First-principles data

Calculations on Ni7Lu3B2 in P6_3/mmc (geometry optimized at the r²SCAN level) with r²SCAN + Boltzmann transport with a constant mean free path (remark: not checked against measurements) yield a three-axis average of the transverse orbital MR at a field-mean free path product of 100 T nm of 2.5 %, a three-axis average of the transverse orbital MR at a field-mean free path product of 1000 T nm of 53 %, an ordinary (orbital) longitudinal magnetoresistance averaged over three axes at a field–mean-free-path product of 100 T nm of 1.1 % and an ordinary (orbital) longitudinal magnetoresistance averaged over three axes at a field–mean-free-path product of 1000 T nm of 19 %.
Calculations on Pb3La5As in P6_3/mcm (geometry optimized at the r²SCAN level) with LAK + Boltzmann transport with a constant mean free path (remark: not checked against measurements; its Fermi surface is small, so slight doping could change this greatly) yield a three-axis average of the transverse orbital MR at a field-mean free path product of 100 T nm of 8.3 %, a three-axis average of the transverse orbital MR at a field-mean free path product of 1000 T nm of 230 %, an ordinary (orbital) longitudinal magnetoresistance averaged over three axes at a field–mean-free-path product of 100 T nm of 2.7 % and an ordinary (orbital) longitudinal magnetoresistance averaged over three axes at a field–mean-free-path product of 1000 T nm of 22 %.
With PBEsol + Boltzmann transport with a constant mean free path, we obtain for SnAuNa in Pnma (structure optimized with r2SCAN, axes chosen so that c > a > b) (remark: not checked against measurements) a three-axis average of the transverse orbital MR at a field-mean free path product of 100 T nm of 1.5 %, a three-axis average of the transverse orbital MR at a field-mean free path product of 1000 T nm of 40 %, an ordinary (orbital) longitudinal magnetoresistance averaged over three axes at a field–mean-free-path product of 100 T nm of 0.70 % and an ordinary (orbital) longitudinal magnetoresistance averaged over three axes at a field–mean-free-path product of 1000 T nm of 12 %.
Calculations on CoVB3 in Cmcm (geometry optimized at the r²SCAN level, axis convention c < a < b) with PBEsol + Boltzmann transport with a constant mean free path (remark: not checked against measurements) yield a three-axis average of the transverse orbital MR at a field-mean free path product of 100 T nm of 1.0 %, a three-axis average of the transverse orbital MR at a field-mean free path product of 1000 T nm of 31 %, an ordinary (orbital) longitudinal magnetoresistance averaged over three axes at a field–mean-free-path product of 100 T nm of 0.43 % and an ordinary (orbital) longitudinal magnetoresistance averaged over three axes at a field–mean-free-path product of 1000 T nm of 11 %.
Calculations on BiAuCa in P6_3mc (geometry optimized at the r²SCAN level) with r²SCAN+SOC + Boltzmann transport with a constant mean free path (remark: not checked against measurements; without dispersion, so weakly bound layers or chains may lie too far apart; its Fermi surface is small, so slight doping could change this greatly) yield a three-axis average of the transverse orbital MR at a field-mean free path product of 100 T nm of 6.2 %, a three-axis average of the transverse orbital MR at a field-mean free path product of 1000 T nm of 170 %, an ordinary (orbital) longitudinal magnetoresistance averaged over three axes at a field–mean-free-path product of 100 T nm of 2.0 % and an ordinary (orbital) longitudinal magnetoresistance averaged over three axes at a field–mean-free-path product of 1000 T nm of 23 %.
With PBEsol + Boltzmann transport with a constant mean free path, we obtain for YAu in Cmcm (r2SCAN structure, axes a < c < b) (remark: not checked against measurements) a three-axis average of the transverse orbital MR at a field-mean free path product of 100 T nm of 1.6 %, a three-axis average of the transverse orbital MR at a field-mean free path product of 1000 T nm of 43 %, an ordinary (orbital) longitudinal magnetoresistance averaged over three axes at a field–mean-free-path product of 100 T nm of 0.86 % and an ordinary (orbital) longitudinal magnetoresistance averaged over three axes at a field–mean-free-path product of 1000 T nm of 18 %.
With HSE06 + Boltzmann transport with a constant mean free path, we obtain for AlAuY in Pnma (structure optimized with r2SCAN, axes chosen so that c > a > b) (remark: not checked against measurements) a three-axis average of the transverse orbital MR at a field-mean free path product of 100 T nm of 2.2 %, a three-axis average of the transverse orbital MR at a field-mean free path product of 1000 T nm of 50 %, an ordinary (orbital) longitudinal magnetoresistance averaged over three axes at a field–mean-free-path product of 100 T nm of 1.3 % and an ordinary (orbital) longitudinal magnetoresistance averaged over three axes at a field–mean-free-path product of 1000 T nm of 25 %.
With r²SCAN+SOC + Boltzmann transport with a constant mean free path, we obtain for LaPtSi2 in Cmcm (r2SCAN structure, axes c < a < b) (remark: not checked against measurements) a three-axis average of the transverse orbital MR at a field-mean free path product of 100 T nm of 1.7 %, a three-axis average of the transverse orbital MR at a field-mean free path product of 1000 T nm of 43 %, an ordinary (orbital) longitudinal magnetoresistance averaged over three axes at a field–mean-free-path product of 100 T nm of 0.57 % and an ordinary (orbital) longitudinal magnetoresistance averaged over three axes at a field–mean-free-path product of 1000 T nm of 12 %.
With r²SCAN + Boltzmann transport with a constant mean free path, we obtain for RhMgLa in Pnma (structure optimized with r2SCAN, axes chosen so that c > a > b) (remark: not checked against measurements) a three-axis average of the transverse orbital MR at a field-mean free path product of 100 T nm of 4.0 %, a three-axis average of the transverse orbital MR at a field-mean free path product of 1000 T nm of 61 %, an ordinary (orbital) longitudinal magnetoresistance averaged over three axes at a field–mean-free-path product of 100 T nm of 1.7 % and an ordinary (orbital) longitudinal magnetoresistance averaged over three axes at a field–mean-free-path product of 1000 T nm of 26 %.
Calculations on LaPdP in P63/mmc (r2SCAN structure) with LAK + Boltzmann transport with a constant mean free path (remark: not checked against measurements) yield a three-axis average of the transverse orbital MR at a field-mean free path product of 100 T nm of 1.1 %, a three-axis average of the transverse orbital MR at a field-mean free path product of 1000 T nm of 86 %, an ordinary (orbital) longitudinal magnetoresistance averaged over three axes at a field–mean-free-path product of 100 T nm of 0.030 % and an ordinary (orbital) longitudinal magnetoresistance averaged over three axes at a field–mean-free-path product of 1000 T nm of 0.88 %.
With PBEsol + Boltzmann transport with a constant mean free path, we obtain for AlNb4C3 in P6_3/mmc (geometry optimized at the r²SCAN level) (remark: not checked against measurements) a three-axis average of the transverse orbital MR at a field-mean free path product of 100 T nm of 1.6 %, a three-axis average of the transverse orbital MR at a field-mean free path product of 1000 T nm of 45 %, an ordinary (orbital) longitudinal magnetoresistance averaged over three axes at a field–mean-free-path product of 100 T nm of 0.72 % and an ordinary (orbital) longitudinal magnetoresistance averaged over three axes at a field–mean-free-path product of 1000 T nm of 9.1 %.
With r²SCAN+SOC + Boltzmann transport with a constant mean free path, we obtain for Be3Nb in R-3m (geometry optimized at the r²SCAN level) (remark: not checked against measurements) a three-axis average of the transverse orbital MR at a field-mean free path product of 100 T nm of 1.8 %, a three-axis average of the transverse orbital MR at a field-mean free path product of 1000 T nm of 59 %, an ordinary (orbital) longitudinal magnetoresistance averaged over three axes at a field–mean-free-path product of 100 T nm of 1.0 % and an ordinary (orbital) longitudinal magnetoresistance averaged over three axes at a field–mean-free-path product of 1000 T nm of 27 %.